As measured, ZrSi2 (Cmcm) has a work function of 3.9 eV (approximate mid-value of reported values). the C49 zirconium disilicide(001) surface (9.2 Å thick layer) was studied in DFT (LDA), where its work function equals 4.54 eV.
Within DFT-PBEsol, hexagonal Co₃Ge₂ (P-6m2) is found to have a calculated band gap of 0.00 eV.
Within DFT-PBEsol, the orthorhombic MnFe₂Co₂(001) surface (Immm) (18.4 Å thick layer) (remark: doubtful) is found to have a mean distance to the nearest neighbour of 2.412 Å, a distance between the film's outermost nuclei of 17.05 Å and a shortest distance between two atoms of 2.371 Å.
A 2D sheet of monoclinic ZrSnS₄ (P2/m) (2-layer) was studied in DFT-HSE06, where its ionization energy equals 7.18 eV.
A Hᵢ⁰ center in trigonal ordered In₀.₂₅Ga₀.₇₅N (P3m1) (32-atom supercell, referenced to the pure elements) was studied in DFT (LDA) (remark: doubtful: it includes the strain energy of another functional's geometry), where its formation energy equals 1.18 eV.
Within DFT-PBE, a neutral Bi vacancy in Bi2Al4O9 (Pbam) (30-atom cell) is found to have a net spin moment of the cell of 1.025 μB and a largest spin moment on one atom of 0.291 μB.
the trigonal ordered Cd₀.₅Hg₀.₅Te(11-20) surface (P3m1) (6.9 Å thick layer) was studied in rSCAN, where its electron affinity equals 3.88 eV.
the orthorhombic diindium trioxide(100) surface (Pbcn) (12.0 Å thick layer) was studied in DFT-PBEsol, where its mean distance to the nearest neighbour equals 2.119 Å, its distance between the film's outermost nuclei equals 10.32 Å and its shortest distance between two atoms equals 2.068 Å.
Within SevenNet-0 (machine-learned potential), orthorhombic BaCaPb₂Ti₄O₁₂ (Amm2) is found to have a formation energy of -2.76 eV/atom.
Within PET-OMAD-S (machine-learned potential), a v_Ti⁰ center (next to 8 Si and 4 Ti) in orthorhombic NbTi₃Si₄ (Pmmm) (32-atom supercell, referenced to the pure elements) is found to have a formation energy of 1.77 eV.
monoclinic TiPdSi₂ (P2₁/m) was studied in DFT-PBEsol, where its shortest distance between two atoms equals 2.331 Å.
A neutral P-on-As antisite in In2PAs (R3m) (28-atom cell, from the pure elements) was studied in SevenNet-0 (machine-learned potential), where its formation energy equals 0.03 eV.